When a (111) film of Cs2ThI6 (about 14 Å thick (on the ordered crystal's own axes), with Cl for the outermost I) is calculated with DFT (r2SCAN), the electron affinity χ is 2.07 eV. We ran mBEEF on a (001) film of BiAlO3 (about 10 Å thick (on the ordered crystal's own axes), with La for the outermost Bi) and found that its electron affinity χ is 2.36 eV. When a (0 1 0)-oriented surface of monoclinic AgZnGaSe3 (Cm) (10.0 Å thick) is calculated with N12-SX (remark: doubtful: this k-mesh is coarse for a metal), the electron affinity χ is 3.69 eV. We ran hybrid DFT (HSE06) on a (0 1 0)-oriented surface of orthorhombic BaAu2SnS4 (I222) (7.7 Å thick) and found that its electron affinity χ is 3.82 eV. We ran WC on a (1 0 0)-oriented surface of tetragonal Cs2AuH5 (I4mm) (12.4 Å thick) and found that its electron affinity χ is 1.50 eV. We ran sX-LDA on a (1 1 0)-oriented surface of tetragonal Li4UO5 (I4/m) (14.2 Å thick) and found that its electron affinity χ is 3.08 eV. We ran HSEsol on a (1 0 0)-oriented surface of monoclinic Ca3HfZr2N6 (C2/m) (7.0 Å thick) and found that its electron affinity χ is 2.09 eV. When the (110) surface of NiTaO4 (I41md) (4.6 Å film) is calculated with DFT (PBEsol), the electron affinity χ is 6.38 eV. We ran EV93 on a sheet of ZrSn4S10 (C2/m) (1 layer) and found that its electron affinity χ is 5.11 eV. We ran LAK on a (0 1 0)-oriented surface of rhombohedral Pb2Cd2SnSe5 (R-3m) (8.4 Å thick) and found that its electron affinity χ is 3.47 eV. We ran HISS+SOC on the (0001) surface of CsMo3S3 (P63/m) (8.8 Å film) and found that its electron affinity χ is 3.96 eV. We ran r2SCAN+D3(BJ) on a nanosheet of monoclinic W2Mo3S2Se8 (Cm) (thickness of 2 layers) (remark: doubtful) and found that its electron affinity χ is 3.99 eV. We ran r2SCAN+D3(BJ) on a (1 0 0)-oriented surface of tetragonal Cs2HgSnTe4 (I-42m) (9.0 Å thick) and found that its electron affinity χ is 3.78 eV. We ran hybrid DFT (HSE06) on neutral V_Te (site 2 of 3) in a sheet of Sb6STe8 (30-atom supercell) (remark: doubtful) and found that its electron affinity χ is 4.29 eV. When a (1 1 0)-oriented surface of monoclinic KAg3Te2 (C2/m) (8.6 Å thick) is calculated with DFT (PBEsol), the electron affinity χ is 3.15 eV. We ran DFT (PBEsol) on a (1 1 0)-oriented surface of monoclinic ScNbO4 (C2/c) (9.0 Å thick) and found that its electron affinity χ is 3.02 eV. We ran optB86b-vdW on a (0 1 0)-oriented surface of orthorhombic AgInSe2 (4.3 Å thick) and found that its electron affinity χ is 4.12 eV. We ran r2SCAN+rVV10 on a sheet of RhAlCl6 and found that its electron affinity χ is 4.88 eV. When a (1 0 0)-oriented surface of orthorhombic Cs3AuGe4 (Pmmn) (10.7 Å thick) is calculated with hybrid DFT (HSE06), the electron affinity χ is 2.10 eV. We ran DFT (PBEsol) on the (100) surface of InGa2Al3P6 (C2) (5.9 Å film) and found that its electron affinity χ is 5.09 eV. We ran TASK on the (110) surface of B2PAs (I-42d) (8.2 Å film) and found that its electron affinity χ is 4.51 eV. When a (1 0 0)-oriented surface of tetragonal LaYO2Te (I4mm) (8.0 Å thick) is calculated with hybrid DFT (HSE06), the electron affinity χ is 1.31 eV. We ran HISS on a (11-20)-oriented surface of rhombohedral Ga4BAs3Sb2 (R3m) (4.0 Å thick) and found that its electron affinity χ is 3.57 eV. When a nanosheet of Sb4STe5 is calculated with HISS (remark: doubtful), the electron affinity χ is 4.07 eV. When a (10-11)-oriented surface of trigonal RaAs2O6 (P-31m) (3.5 Å thick) is calculated with DFT (PBEsol), the electron affinity χ is 3.03 eV. When a (0 0 1)-oriented surface of orthorhombic BaSnS3 (Pnma) (7.3 Å thick) is calculated with hybrid DFT (HSE06), the electron affinity χ is 3.19 eV. We ran mBEEF on a (1 0 0)-oriented surface of orthorhombic CoPTe (Pca2_1) (8.7 Å thick) and found that its electron affinity χ is 4.78 eV. We ran DFT (LDA) on a (0 1 0)-oriented surface of orthorhombic Na5InO4 (Pmmn) (3.8 Å thick) and found that its electron affinity χ is 2.90 eV. When a nanosheet of orthorhombic MoSSe (Pmmn) (thickness of 4 layers) is calculated with DFT (LDA), the electron affinity χ is 4.51 eV. When the (110) surface of AgBSe2 (I-42d) (10.0 Å film) is calculated with hybrid DFT (HSE06), the electron affinity χ is 3.41 eV. When a (11-20)-oriented surface of rhombohedral Pb3Sn2Se5 (R-3m) (4.3 Å thick) is calculated with MVS, the electron affinity χ is 3.24 eV. We ran hybrid DFT (HSE06) on the (110) surface of CaSn2S3 (I4/mmm) (11.4 Å film) and found that its electron affinity χ is 2.63 eV.